Calculated properties

Q: What does r²SCAN+rVV10 give for fcc Au(100) with a tetragonal Ta2Se(001) overlayer?
A: The work of separation (WoS) is 0.961 J/m2, the shortest interatomic distance across the interface is 2.70 Å and the Φ(film) − Φ(substrate) is -1.45 eV.

Q: What does r²SCAN+rVV10 give for bilayer Sr2CuO2Br2?
A: The reversible work of separation per unit interface area is 0.309 J/m2, the shear stiffness is 36.0 GPa/nm and the vertical gap between the layers' outermost atomic centres is 2.54 Å.

Task: estimate the r2SCAN result for V3Si on Ge(001).
Answer: interface energy 0.839 J/m2

Task: estimate the r2SCAN result for La5O12Os2 (#12).
Answer: max. atomic moment 0.69 Bohr magnetons, saturation magnetization 0.00 T and ferromagnetic stabilization energy relative to the lowest competing magnetic order -36 meV per magnetic atom